Task: estimate the HSE06 result for the P(Se) defect (site 2 of 2) in trigonal Pb₆SSe₂Te₃ in P3m1 (1/8 substitution).
Answer: calculated widest gap near the Fermi level 0.772 eV and calculated gap between filled and empty levels 0.000 eV

Q: What does r2SCAN give for the (111) surface of YbPt3 in Pm-3m (7.0 Å film) (remark: doubtful)?
A: The density of states within about 0.2 eV of the Fermi level is 4.151 states/eV per atom.

Q: What does r2SCAN give for Sc3TaNb2C6 in C2/m?
A: The density of states within about 0.4 eV of the Fermi level is 0.146 states/eV per atom.

Q: What does rVV10 give for Pd5Ag3 in Cmmm?
A: The density of states within about 0.4 eV of the Fermi level is 0.886 states/eV per atom.